First-principles data

r²SCAN run on (10-11) In2NbTi3C2 surface [P3m1] finished: surface energy = 2.0 J/m^2
r²SCAN run on (001) Ga3Sr4Ge surface [Pmm2] finished: surface energy = 0.4 J/m^2
r2SCAN+rVV10 run on (111) CuHf surface [Cmcm] finished: surface energy = 2.0 J/m^2
r²SCAN run on BeRh2O4 [Pnma], (201) surface (remark: may be polar) finished: surface energy = 2.1 J/m^2
GGA-PBEsol run on (110) Be4Ru surface [Cmcm] finished: surface energy = 2.5 J/m^2
r²SCAN run on (101) HgCuAgSiS4 surface [I-4] finished: surface energy = 0.4 J/m^2
r²SCAN run on (010) TiHf2N surface [Cmmm] finished: surface energy = 2.4 J/m^2
r²SCAN run on Li4Ba3Bi4 [Immm], (001) surface finished: surface energy = 0.5 J/m^2
r²SCAN run on Nb2C [Pbcn], (111) surface finished: surface energy = 2.8 J/m^2
GGA-PBEsol run on (001) Zr2Ge surface [I4/mcm] finished: surface energy = 2.1 J/m^2
r²SCAN run on YPdAl [Pnma], (112) surface finished: surface energy = 1.4 J/m^2
r²SCAN run on (100) GaZnCuSe3 surface [Cm] (remark: may be polar) finished: surface energy = 0.5 J/m^2
r2SCAN+rVV10 run on Ge3Te2Se [P-3m1], (10-11) surface (remark: perhaps lowered by a distortion) finished: surface energy = 0.4 J/m^2
r2SCAN+rVV10 run on CsAgTe3 [C2/c], (010) surface finished: surface energy = 0.2 J/m^2
r2SCAN+rVV10 run on Ag3Pb2Cl7 [Cm], (110) surface finished: surface energy = 0.4 J/m^2
r²SCAN run on RaF2 [Fm-3m], (331) surface finished: surface energy = 0.4 J/m^2